{"formula": "alpha-quartz silica", "case": "B_Si-F_O associate, charge -1, spin 1/2, about C1 symmetry, nucleus: O with 2 Si at 1.61 Å, 3.62 Å from the atom with the most spin", "xc": "PBEsol on HSE06 geometries", "remark": "this charge is never the stable one", "¹⁷O Fermi contact term [MHz]": -5.94, "¹⁷O dipolar hyperfine coupling T (A∥ = a_iso + 2T) [MHz]": -0.60, "¹⁷O quadrupole coupling constant [MHz]": -5.18, "∫(ρ↑ − ρ↓) dV over the atom's Voronoi cell [electrons]": 0.012}
{"formula": "baddeleyite-type hafnia", "case": "As_Hf, charge -2, spin 1/2, about C1 symmetry, nucleus: O with 1 As at 1.86 Å and 2 Hf at 2.02 to 2.16 Å, 1.86 Å from the atom with the most spin", "xc": "r²SCAN on HSE06 geometries", "remark": "this charge is never the stable one; in a test radical the isotropic part was over 25% off the all-electron value", "¹⁷O Fermi contact term [MHz]": -16.7, "¹⁷O dipolar hyperfine coupling T (A∥ = a_iso + 2T) [MHz]": -8.56}